Computed values

C49-TiSi2 on InAs(110); r2SCAN with HSE06 band edges (remark: this method failed a lab check: a barrier's change between two contacts on one III–V crystal; this method failed a lab check: a barrier's change between two nitrides or other such compounds on Si or Ge); n-SBH -0.381 eV; p-SBH 0.630 eV
ZrSi₂(010) contact to LiBr(100); r2SCAN+rVV10 with HSE06 band edges (remark: this method failed a lab check: a barrier's change between two metals on one substrate); n-SBH 2.02 eV; p-SBH 4.11 eV
BaPd(010) contact to AlN(10-10); r2SCAN+rVV10 with HSE06 band edges (remark: this method failed a lab check: a barrier's change between two metals on one substrate); n-SBH 3.07 eV; p-SBH 2.58 eV
In(001) contact to RbCl(100); r2SCAN+rVV10 with HSE06 band edges (remark: this method failed a lab check: a barrier's change between two metals on one substrate); n-SBH 2.90 eV; p-SBH 3.40 eV
V₂AlC(0001) contact to GaF₃(0001); r2SCAN+rVV10 with HSE06 band edges (remark: this method failed a lab check: a barrier's change between two metals on one substrate); n-SBH 1.21 eV; p-SBH 6.55 eV
Cd(10-11) contact to AlSb(110); r2SCAN+rVV10 with HSE06 band edges (remark: this method failed a lab check: a barrier's change between two metals on one substrate); n-SBH 1.00 eV; p-SBH 0.550 eV
Ni₂Si contact to InAs(001); r2SCAN with HSE06 band edges (remark: this method failed a lab check: a barrier's change between two contacts on one III–V crystal; this method failed a lab check: a barrier's change between two nitrides or other such compounds on Si or Ge); n-SBH -0.309 eV; p-SBH 0.558 eV
IrO₂(101) contact to rhombohedral LaAlO₃(0001), coincidence cell 4; r2SCAN+rVV10 with HSE06 band edges (remark: this method failed a lab check: a barrier's change between two metals on one substrate); n-SBH 1.36 eV; p-SBH 3.88 eV
Ni₃Se₂(10-11) contact to SnO₂(110); r2SCAN+rVV10 with HSE06 band edges (remark: this method failed a lab check: a barrier's change between two metals on one substrate); n-SBH -0.246 eV; p-SBH 3.10 eV
Lu contact to InGaAs₂(001); r2SCAN with HSE06 band edges (remark: this method failed a lab check: a barrier's change between two contacts on one III–V crystal; this method failed a lab check: a barrier's change between two nitrides or other such compounds on Si or Ge); n-SBH -0.473 eV; p-SBH 0.992 eV
TaS₂/monolayer InSe contact; r2SCAN+rVV10 with HSE06 band edges (remark: this method failed a lab check: a barrier's change between two contacts, against spectra); n-SBH 1.77 eV; p-SBH 0.637 eV
Pt(111)/monolayer WSe₂ contact; r2SCAN+rVV10 with HSE06 band edges (remark: this method failed a lab check: a barrier's change between two contacts, against spectra); n-SBH 1.19 eV; p-SBH 0.560 eV
FeAl₃Si₂(100) contact to SnO₂(101); r2SCAN+rVV10 with HSE06 band edges (remark: this method failed a lab check: a barrier's change between two metals on one substrate); n-SBH -0.362 eV; p-SBH 3.21 eV
LiPd(10-10) contact to CaS(100); r2SCAN+rVV10 with HSE06 band edges (remark: this method failed a lab check: a barrier's change between two metals on one substrate); n-SBH 0.918 eV; p-SBH 2.48 eV
TaC contact to BeTe(110); r2SCAN with HSE06 band edges (remark: this method failed a lab check: a barrier's change between two contacts on one III–V crystal; this method failed a lab check: a barrier's change between two nitrides or other such compounds on Si or Ge); n-SBH 1.70 eV; p-SBH 0.706 eV
CuAl₂(101) contact to MgO(100), coincidence cell 2; r2SCAN+rVV10 with HSE06 band edges (remark: this method failed a lab check: a barrier's change between two metals on one substrate); n-SBH 3.08 eV; p-SBH 3.61 eV
Ti₅Si₃(10-10) contact to Li₃Sb(110); r2SCAN+rVV10 with HSE06 band edges (remark: this method failed a lab check: a barrier's change between two metals on one substrate); n-SBH 0.508 eV; p-SBH 0.520 eV
Cr(110)/HfSiO₄(100) interface; r2SCAN+rVV10 with HSE06 band edges; n-SBH 2.41 eV
IrGe contact to InAs(001); r2SCAN with HSE06 band edges (remark: this method failed a lab check: a barrier's change between two contacts on one III–V crystal; this method failed a lab check: a barrier's change between two nitrides or other such compounds on Si or Ge); n-SBH -0.295 eV; p-SBH 0.545 eV
Sc(0001)/monolayer WSe₂ contact; r2SCAN+rVV10 with HSE06 band edges (remark: the sheet didn't stay whole; this method failed a lab check: a barrier's change between two contacts, against spectra); n-SBH 0.540 eV; p-SBH 1.21 eV
Au(111) contact to MgI₂(0001), coincidence cell 2; r2SCAN+rVV10 with HSE06 band edges (remark: this method failed a lab check: a barrier's change between two metals on one substrate); n-SBH 1.92 eV; p-SBH 2.21 eV
Sb contact to CdSe(0001); r2SCAN with HSE06 band edges (remark: this method failed a lab check: a barrier's change between two contacts on one III–V crystal; this method failed a lab check: a barrier's change between two nitrides or other such compounds on Si or Ge); n-SBH -0.570 eV; p-SBH 1.98 eV
Ag(111) contact to GaF₃(01-12), coincidence cell 4; r2SCAN+rVV10 with HSE06 band edges (remark: this method failed a lab check: a barrier's change between two metals on one substrate); n-SBH 0.405 eV; p-SBH 7.36 eV
RuAl(100) contact to AlN(10-10); r2SCAN+rVV10 with HSE06 band edges (remark: this method failed a lab check: a barrier's change between two metals on one substrate); n-SBH 2.52 eV; p-SBH 3.13 eV
Ni₃N(11-21) contact to In₄Sn₃O₁₂(001); r2SCAN+rVV10 with HSE06 band edges (remark: this method failed a lab check: a barrier's change between two metals on one substrate); n-SBH -0.383 eV; p-SBH 3.16 eV
TaN(10-11) (P-62m) contact to AlGaN₂(100) [wurtzite (11-20)]; r2SCAN+rVV10 with HSE06 band edges (remark: this method failed a lab check: a barrier's change between two metals on one substrate); n-SBH 1.54 eV; p-SBH 2.85 eV
HfSi(001) contact to cubic C(111), coincidence cell 4; r2SCAN+rVV10 with HSE06 band edges (remark: this method failed a lab check: a barrier's change between two metals on one substrate); n-SBH 4.13 eV; p-SBH 1.17 eV
P-421c Pd4Se(100) on Pm-3m ScF3(110); r2SCAN+rVV10 with HSE06 band edges (remark: this method failed a lab check: a barrier's change between two metals on one substrate); n-SBH 2.74 eV; p-SBH 6.05 eV
Pm-3m TaIr3(100) on Pnma CaZrO3(010); r2SCAN+rVV10 with HSE06 band edges (remark: this method failed a lab check: a barrier's change between two metals on one substrate); n-SBH 2.08 eV; p-SBH 3.56 eV
HfC on BP(110); r2SCAN with HSE06 band edges (remark: this method failed a lab check: a barrier's change between two contacts on one III–V crystal; this method failed a lab check: a barrier's change between two nitrides or other such compounds on Si or Ge); n-SBH 1.24 eV; p-SBH 0.708 eV
Rh contact to Ga₂AsSb(110); r2SCAN with HSE06 band edges (remark: this method failed a lab check: a barrier's change between two contacts on one III–V crystal; this method failed a lab check: a barrier's change between two nitrides or other such compounds on Si or Ge); n-SBH 0.151 eV; p-SBH 0.260 eV
TiSi₂(010) (Cmcm) contact to InF₃(01-12), coincidence cell 4; r2SCAN+rVV10 with HSE06 band edges (remark: this method failed a lab check: a barrier's change between two metals on one substrate); n-SBH 0.234 eV; p-SBH 6.20 eV